Calculated properties

* ZnAuTi2 (I4/mmm): PBEsol elastic constant C13 123.4 GPa, elastic constant C33 217.8 GPa, elastic constant C44 97.08 GPa, Drude plasma energy (mean over directions) 5.712 eV, Drude plasma energy (in the basal plane) 6.224 eV, Drude plasma energy (along c) 4.516 eV
* SnRbAs (P3m1): PBEsol elastic constant C13 15.60 GPa, elastic constant C33 39.41 GPa, elastic constant C44 14.20 GPa, Poisson's ratio (Hill average) 0.265, longitudinal speed of sound in a polycrystal 3.165 km/s, transverse speed of sound in a polycrystal 1.789 km/s